Computed values

We ran PET-OMat-S (machine-learned potential) on tetragonal ordered W0.875Mo0.125 (space group No. 115) and found that its ΔHf is 0.1 eV/atom.

When trigonal CdHfMoO6 (space group No. 149) is calculated with PBE, the ΔHf is -2.2 eV/atom.